Simulation summary

We ran DFT-PBEsol on the (11-20) facet of ZnNiIrSr (space group R3m) (6.3 Å film) and found that its calculated E<sub>gap</sub> is 0.0 eV. We ran HSE12s on AlTaZrC (space group Imm2) and found that its calculated E<sub>gap</sub> is 0.0 eV. When Cd3Zn3S4Se2 (space group C2) is calculated with DFT-HSE06, the calculated E<sub>gap</sub> is 2.2 eV. We ran DFT-HSE06 on the (010) facet of HgCd<sub>2</sub>S<sub>2</sub>Se (space group Imm2) (4.2 Å film) and found that its calculated E<sub>gap</sub> is 2.4 eV. When ZrHfSr<sub>2</sub>Sb<sub>4</sub> (space group P2/m) is calculated with DFT-HSE06, the calculated E<sub>gap</sub> is 0.0 eV. When PdPtZrSc (space group F-43m) is calculated with DFT-HSE06, the calculated E<sub>gap</sub> is 0.0 eV. We ran MS2 on ordered MgS<sub>0.6</sub>Se<sub>0.4</sub> (space group Immm) and found that its calculated E<sub>gap</sub> is 2.5 eV. When ScYSe<sub>2</sub> (space group Cm) is calculated with DFT-HSE06, the calculated E<sub>gap</sub> is 0.0 eV. We ran HSEsol on Nb<sub>4</sub>N<sub>3</sub> (space group Fmmm) and found that its calculated E<sub>gap</sub> is 0.0 eV. Measurements on Nb4N3 (tetragonal, I4/mmm) find a band gap of 0 eV (a metal, no gap). When BiTi<sub>2</sub> (space group I4/mmm) is calculated with DFT-r2SCAN, the calculated E<sub>gap</sub> is 0.0 eV. When a slab model of the (110) surface of CuAuYMg (about 7 Å thick, with Pd for the outermost Au) is calculated with DFT-HSE06, the calculated E<sub>gap</sub> is 0.0 eV. When PdNiPt<sub>2</sub>Zr<sub>4</sub> (space group Pm) is calculated with DFT-HSE06, the calculated E<sub>gap</sub> is 0.0 eV. When the (100) surface of Pb4CdTe5 (space group C2/m) (7.7 Å film) is calculated with DFT-HSE06, the calculated E<sub>gap</sub> is 0.9 eV. We ran HSE12 on In5As2Sb3 (space group Cm) and found that its calculated E<sub>gap</sub> is 0.3 eV. When InAs0.4Sb0.6 (alloy, F-43m) is measured, the optical gap is 0.1 eV (298 K, approximate composition of gap minimum; may be raised by Moss-Burstein shift, optical absorption). We ran BEEF-vdW on the (100) facet of Mo<sub>4</sub>Sc<sub>3</sub> (space group I4/mmm) (6.3 Å film) and found that its calculated E<sub>gap</sub> is 0.0 eV. We ran HSEsol on the (100) facet of IrThSi<sub>3</sub> (space group I4mm) (4.2 Å film) and found that its calculated E<sub>gap</sub> is 0.0 eV. In experiments on bulk IrThSi3 (tI10, I4mm), the band gap is 0 eV (a metal, no gap). We ran DFT-HSE06 on OsAl (space group Pm-3m) and found that its calculated E<sub>gap</sub> is 0.0 eV. As measured, it has a band gap of 0 eV (a metal, no gap). We ran PBEsol+DMFT on the (001) surface of Pd5Ag2 (space group C2/c) (3.6 Å film) and found that its calculated E<sub>gap</sub> is 0.0 eV. We ran DFT-HSE06 on stannite-type HgCu<sub>2</sub>GeS<sub>4</sub> and found that its calculated E<sub>gap</sub> is 1.1 eV. Experimentally, HgCu2GeS4 (high-temperature orthorhombic, Pmn21) has a band gap of 1.6 eV. We ran DFT-HSE06 on Al<sub>3</sub>CuPt<sub>4</sub> (space group Fmmm) and found that its calculated E<sub>gap</sub> is 0.0 eV. When Pb<sub>2</sub>CaTe<sub>3</sub> (space group Immm) is calculated with DFT-r2SCAN, the calculated E<sub>gap</sub> is 1.5 eV. We ran B1WC on AgYCa<sub>2</sub>Se<sub>4</sub> (space group P2/m) and found that its calculated E<sub>gap</sub> is 1.6 eV. When Ca<sub>10</sub>N<sub>4</sub>Se<sub>3</sub>S (space group P1) is calculated with DD-RSH-CAM, the calculated E<sub>gap</sub> is 2.6 eV. When the (100) facet of Pd<sub>2</sub>Sc<sub>2</sub>Ca (space group P4/mbm) (7.8 Å film) is calculated with DFT-HSE06, the calculated E<sub>gap</sub> is 0.0 eV. We ran OFR2 on the (110) facet of CuPdHf (space group P4/mmm) (9.5 Å film) and found that its calculated E<sub>gap</sub> is 0.0 eV. When NaZn2AlSeS3 (space group Cm) is calculated with DFT-HSE06, the calculated E<sub>gap</sub> is 3.3 eV. We ran DSH on Cs2Rb2TeSe (space group Imma) and found that its calculated E<sub>gap</sub> is 3.7 eV. We ran DFT-r2SCAN on the (100) facet of Bi<sub>2</sub>SnBa<sub>2</sub> (space group P4/mbm) (21.0 Å film) and found that its calculated E<sub>gap</sub> is 0.0 eV. When a slab model of the (110) surface of GaRuMg (about 14 Å thick, with Sn for the outermost Ga) is calculated with optB88-vdW, the calculated E<sub>gap</sub> is 0.0 eV. We ran HISS on the (110) surface of BaScAgS2Se (space group Cmcm) (11.5 Å film) and found that its calculated E<sub>gap</sub> is 2.8 eV. When the (001) facet of Mo<sub>2</sub>Nb (space group I4/mmm) (9.5 Å film) is calculated with DFT-HSE06, the calculated E<sub>gap</sub> is 0.0 eV. When Ni<sub>3</sub>RhSi<sub>2</sub> (space group Pmc2<sub>1</sub>) is calculated with DFT-HSE06, the calculated E<sub>gap</sub> is 0.0 eV.